Computed values

Compound & Symmetry & System & Theory & Result \\
\hline
GaHgBa & #194 & - & r²SCAN+rVV10 & maximum atomic magnetic moment μ$_{max}$ 0.14 Bohr magnetons; magnetic polarization J 0.08 T; magnitude of the spin polarization at the Fermi level 13 %; energy gain of the FM state over the most stable alternative spin configuration 16 meV per magnetic atom \\
BaAu2S2 & I41/amd & - & r²SCAN+rVV10 & mass per unit volume 7.52 g/cm^3; energy relative to competing phases -38 meV/atom; cohesive energy 4.27 eV/atom \\
Ca$_2$BN$_5$ & #166 & - & PBE & total magnetic moment per atom 0.00 μB/atom \\
Mn$_2$Rb$_2$HCl$_5$ & #123 & - & r²SCAN+U & mass per unit volume 3.20 g/cm^3; energy relative to competing phases 29 meV/atom \\
Nb2PtC & P63/mmc & - & r2SCAN & mass per unit volume 11.39 g/cm^3; energy relative to competing phases 106 meV/atom; density of states at the Fermi level 0.75 per eV per atom \\
ReNF$_5$ & #2 & - & r²SCAN+rVV10 & heat of formation -1.99 eV/atom \\
V$_2$LiCl$_6$ & #58 & - & r2SCAN & maximum atomic magnetic moment μ$_{max}$ 2.13 Bohr magnetons; magnetic polarization J 0.32 T; magnitude of the spin polarization at the Fermi level 100 %; energy gain of the FM state over the most stable alternative spin configuration 14 meV per magnetic atom \\
CsSb$_4$O$_6$I & #191 & - & r²SCAN+rVV10 & heat of formation -1.47 eV/atom \\
VAlO$_4$ & #12 & - & r2SCAN & mean atomic volume 15.7 Å³/atom \\
OsW$_3$B$_2$ & #42 & - & r2SCAN & total magnetic moment per atom 0.00 μB/atom \\
LiYbSn & P-6m2 & - & r2SCAN & mass per unit volume 6.95 g/cm^3; energy relative to competing phases -45 meV/atom; cohesive energy 2.95 eV/atom; density of states at the Fermi level 1.34 per eV per atom \\
AlNi$_2$Si & #225 & - & PBE & mean atomic volume 11.5 Å³/atom \\
MoBr$_2$F & #63 & - & r²SCAN+U+rVV10 & mass per unit volume 4.44 g/cm^3; energy relative to competing phases 101 meV/atom \\
MoB$_3$P$_5$ & #156 & compare: mixture & LDA & LDA equilibrium volume 12.72 Å³/atom; E$_f$ (LDA) -0.468 eV/atom \\
MoCr2C2 & Cmcm & - & r2SCAN & heat of formation 0.07 eV/atom \\
ZnRbP$_3$O$_9$ & #146 & - & r2SCAN & heat of formation -2.28 eV/atom \\